Simulation summary

(101)-oriented zircon-type NbBO4 surface / DFT (r2SCAN) / ionization energy 7.44 eV
CuKTe [P63/mmc, hexagonal] / an optimally tuned hybrid (PBE-based) / tuned short-range exact-exchange admixture 40.5 % / spread of the Wannier function used for tuning 3.11 Å²
Mg2CdAs2 [Pcca], no spin / DFT (r2SCAN) / E_form -0.58 eV per atom
LaCrTeO6 [P-31c] / hybrid DFT (HSE06) / calculated direct gap Eg^dir 4.58 eV
In2Sr3BaO6Cl2 [Cmm2, orthorhombic] / r²SCAN+rVV10 / incompressibility 83 GPa
YNdB2N4 [C2, monoclinic] / DFT (r2SCAN) (remark: 4f moments left out) / magnetic moment 0.00 μB/atom
(100)-oriented Ti3Y2Cs2O10 surface [C2/c, monoclinic] / r²SCAN+U+rVV10 / surface energy 0.17 J/m2
WMoC [P31m], dilute Cu solute / DFT (r2SCAN) / solution enthalpy ΔH_sol of copper 1.02 eV / enthalpy of solution of Cu at saturation 1.02 eV / lattice volume change per dissolved copper atom -1.7 Å³ / heat of solution at saturation minus that from the element 0.00 eV